Computed values

We ran PBEsol on HfGeS2 (R-3m) (on the lattice of HfSnS2) (remark: without LO-TO splitting) and found that its highest Γ-point phonon frequency is 330 1/cm.
We ran PBEsol on Cs$_4$HCl$_2$Br (P2/m) (remark: without LO-TO splitting) and found that its highest Γ-point phonon frequency is 414 1/cm.
We ran AM05 on ZnGa$_2$S$_4$ (P$\bar{4}$2m) (remark: without LO-TO splitting) and found that its highest Γ-point phonon frequency is 342 1/cm.
When Pb$_2$Cd$_2$S$_3$Te (Cm) (uniaxially strained by +1.6% along [010]) is calculated with PET-MAD-S 1.6 (machine-learned potential) (remark: doubtful: the cells may differ in a second way, such as a distortion that only some of them made, so their differences needn't come from the stated change; without LO-TO splitting), the highest Γ-point phonon frequency is 234 1/cm.